| crystal | space group | case | method | remark | result | experimental value |
|---|---|---|---|---|---|---|
| Si<sub>2</sub>CGe | P3m1 | P<sub>Ge</sub>, site fraction 1/9 | PBE+D3(BJ) | - | density of states within about 0.4 eV of the Fermi energy 0.242 states/eV per atom | - |
| Ag<sub>5</sub>Cu<sub>2</sub>Al<sub>5</sub> | P3m1 | Pb<sub>Ag</sub> (next to 6 Ag and 6 Al), 6.67% Pb doping | PBE | - | unit cell dimension a 2.877 Å; unit cell dimension c 28.31 Å; average distance from the dopant site to its 12 nearest neighbors 3.236 Å; change in cell volume per atom 4.255 % | - |
| KLiAu<sub>2</sub>S<sub>2</sub> (010) surface | Amm2 | 8.8 Å thick | HSE06@PBE | doubtful: the cells may differ in a second way, such as a distortion that only some of them made, so their differences needn't come from the stated change | ionization energy 5.3 eV | - |
| β-Ge<sub>3</sub>N<sub>4</sub> (0001) surface | - | 4.7 Å thick | HSE06 | - | conduction band minimum below the vacuum level 5.5 eV | - |
| ordered GaTe<sub>0.5</sub>Se<sub>0.5</sub> | P3m1 | neutral Ga<sub>Te</sub> (site 2 of 2), 32-atom host supercell | PBE+D3(BJ) | - | average outward breathing displacement of the defect's nearest neighbours -0.296 Å; largest displacement of a host atom 0.296 Å | - |
| InGaAl4As6 | C222 | - | PBEsol | doubtful | average high-frequency dielectric constant 10.95; directionally averaged long-wavelength refractive index 3.308 | - |
| Ga3Al3As5Sb | P3m1 | - | PBE | - | unit cell dimension a 4.113 Å; unit cell dimension c 20.33 Å | - |
| Ge<sub>2</sub>SbAuTe<sub>5</sub> | P3m1 | - | LDA | - | density of states within about 0.2 eV of the Fermi energy 0.649 states/eV per atom | - |
| ordered Cs<sub>0.5</sub>K<sub>0.5</sub>Br | R-3m | - | PBE+D3(BJ) | - | calculated smallest valence-to-conduction band gap at the same k-point 4.313 eV | - |
| Ag<sub>3</sub>Sn | - | film, in (100) orientation,, ~7 Å thick | WC | doubtful | density of states within about 0.2 eV of the Fermi energy 0.302 states/eV per atom | - |
| Al8Sb3As3Bi2 | Fmm2 | - | PW91 | doubtful: it includes the strain energy of another functional's geometry | mixing energy relative to Al<sub>4</sub>Sb<sub>3</sub>Bi and Al<sub>4</sub>As<sub>3</sub>Bi in the P-4m2 structure 15.59 meV/atom | - |
| Mg3P2 | Pn-3m | (111) surface, 6.9 Å film | revPBE+D3 | doubtful: it includes the strain energy of another functional's geometry | γ<sub>surf</sub> 0.7 J/m2 | - |
| CsRbFCl | P4mm | (110) surface, 12.6 Å film | PBE | - | ionization energy 5.8 eV | - |
| costibite CoSbS | Pmn2<sub>1</sub> | neutral S<sub>Co</sub>, 24-atom supercell, elemental reference states | PBEsol | - | formation enthalpy 2.6 eV | - |
| Hf<sub>3</sub>ZrNb<sub>4</sub>N<sub>8</sub> | P-6m2 | - | PET-MAD-S 1.6 (machine-learned potential) | - | volume 11 A^3/atom | - |
| AgCu (11-20) surface | P3m1 | 5.5 Å thick | EAM (force field) | - | γ<sub>surf</sub> 1.1 J/m2 | - |
| inverse spinel MgGa2O4 | Imma | - | HSE06@PBE | - | calculated largest energy gap near the Fermi level 4.399 eV; calculated HOMO-LUMO energy gap ΔE<sub>HL</sub> 4.399 eV | - |
| GaAlSbAs | R3m | Si<sub>Sb</sub>, site fraction 1/7 | r2SCAN | - | unit cell dimension a 4.130 Å; unit cell dimension c 20.55 Å; average distance from the dopant site to its 4 nearest neighbors 2.405 Å; change in cell volume per atom -2.096 % | - |
| Cs2CdF4 | I4/mmm | (001) surface, 7.4 Å film | vdW-DF-cx | - | conduction band minimum below the vacuum level 1.8 eV | - |
| TiTa<sub>3</sub>C<sub>3</sub> | R3m | - | LDA | - | unit cell dimension a 3.072 Å; unit cell dimension c 29.79 Å; D<sub>calc</sub> 12.82 g cm⁻³; average distance from each atom to its closest neighbor 2.141 Å; minimum nearest-neighbour distance 2.123 Å | - |
| SiP | - | sheet | HSE06@PBE | - | calculated energy band gap 2.6 eV | - |
| CaTi<sub>2</sub>O<sub>4</sub> | Cmcm | - | PBEsol | - | density of states within about 0.4 eV of the Fermi energy 0.414 states/eV per atom | - |
| ordered Hf<sub>0.25</sub>Zr<sub>0.75</sub>O<sub>2</sub> | Amm2 | - | HSE06@PBE | - | calculated largest energy gap near the Fermi level 6.148 eV; calculated HOMO-LUMO energy gap ΔE<sub>HL</sub> 6.148 eV | - |
| GeSi3 | C2/m | neutral Si interstitial, 32-atom cell, Ge-rich | PBEsol | - | formation enthalpy 3.4 eV | - |
| MgSn<sub>3</sub>O<sub>4</sub> | Cm | - | HSE06@PBE | - | calculated smallest valence-to-conduction band gap at the same k-point 2.017 eV | - |
| GaP | R-3m | with +0.75% equibiaxial strain applied parallel to (0001) | PBEsol | - | unit cell dimension a 3.856 Å; unit cell dimension c 19.03 Å | - |
| Te (0001) surface | P3<sub>1</sub>21 | 11.9 Å thick | PBEsol | doubtful | ionization energy 5.3 eV | Te (P3121): ionisation energy = 4.9 eV (photoemission threshold) |
| TiN (001) surface | - | 8.5 Å thick | AM05 | - | density of states within about 0.2 eV of the Fermi energy 0.553 states/eV per atom | - |
| ordered Cd<sub>0.5</sub>Zn<sub>0.5</sub>Se (11-20) surface | R3m | 8.3 Å thick | PBE | doubtful: it includes the strain energy of another functional's geometry | γ<sub>surf</sub> 0.2 J/m2 | - |
| ordered Sc<sub>0.5</sub>Al<sub>0.5</sub>N | P4/mmm | - | PBE | - | volume 10 A^3/atom | - |
| MgCd<sub>2</sub>ZnS<sub>4</sub> | I-4 | - | PBEsol | - | volume 23 A^3/atom | - |
| Ta<sub>3</sub>Nb<sub>3</sub>Fe<sub>7</sub> | R3m | - | SevenNet-l3i5 (machine-learned potential) | - | volume 14 A^3/atom | - |